Calculated properties

Crystal, System, Functional, Remark, Result
SiMe3(OMe) adsorbed on bare α-Al2O3(0001), "intact molecule, surface coverage 0.73 nm^-2", ωB97M-V//r2SCAN+rVV10, "not checked against measurements; at best metastable, as a reacted form is lower in r2SCAN+rVV10", adsorption energy (negative if bound) -2.05 eV
"EtNH2 adsorbed on hydroxylated monoclinic HfO2(-111), with 2.3 terminal OH and 2.3 bridging OH per nm²", "coverage 0.76 per nm², intact", r2SCAN+rVV10, not checked against measurements, adsorption energy (negative if bound) -1.63 eV
"SiH₃(NiPr₂) on Si(100)-(2×1) where every dimer carries one NH₂ on one atom and one H on the other, the NH₂ always on the same side of the row", "intact molecule, surface coverage 0.85 nm^-2", ωB97M-V//r2SCAN+rVV10, not checked against measurements, adsorption energy (negative if bound) -0.61 eV
H2S adsorbed on a free monolayer of MoS2, "coverage 0.72 per nm², intact", rev-vdW-DF2//r2SCAN+rVV10, not checked against measurements, adsorption energy (negative if bound) -0.17 eV
"octafluorocyclobutane adsorbed on bare α-quartz SiO2(0001), closed by siloxane bridges", "coverage 0.70 per nm², intact", RPBE-D3//r2SCAN+rVV10, not checked against measurements, adsorption energy (negative if bound) -0.20 eV
Ru(EtCp)(dmpd) adsorbed on Ru(0001) precovered with 0.6 dmpd per nm², "1.59 nm² cell, dmpd: 2,4-dimethylpentadienyl", rev-vdW-DF2, this method missed its lab check on clean surfaces, adsorption energy (negative if bound) -1.23 eV
"atomic N adsorbed on bare NiSi(010), in the setting Pnma, whose b is the shortest axis", adsorbate surface density 0.89 × 10¹⁸ m⁻², vdW-DF2, "not checked against measurements; the thin slab distorts; the surface is metastable, as it has a lower form", adsorption energy (negative if bound) -5.80 eV; adsorption energy (against half a free N2 molecule) -0.68 eV
AlMe3 adsorbed on bare MgO(100), "intact molecule, surface coverage 0.71 nm^-2", ωB97M-V//r2SCAN+rVV10, "not checked against measurements; counts from the monomer, though the vapour can be largely dimers", adsorption energy (negative if bound) -2.01 eV
SiMe3(NHSiMe3) adsorbed on β-Si3N4(0001) with 6.0 OH and 6.0 NH per nm², "intact molecule, surface coverage 0.67 nm^-2", r2SCAN+rVV10, "not checked against measurements; the surface is metastable, as it has a lower form", adsorption energy (negative if bound) -0.86 eV
Al(N(CH3)2)2(Me-amd) adsorbed on Al-terminated θ-CuAl2(001), "Me-amd: N,N'-dimethylacetamidinate", r2SCAN+rVV10//rev-vdW-DF2, the same calculation in rev-vdW-DF2 missed its lab check, "adsorption energy (negative if bound) -2.87 eV; formation energy (against Al(s), CH4(g), NH3(g) and H2(g)) 4.89 eV"
Al(dmap)(CH3)2 adsorbed on Ni(111), dmap: 1-dimethylamino-2-propoxide, rev-vdW-DF2, this method missed its lab check, "adsorption energy (negative if bound) -1.21 eV; formation energy (against Al(s), CH4(g), H2O(g), NH3(g) and H2(g)) 3.01 eV"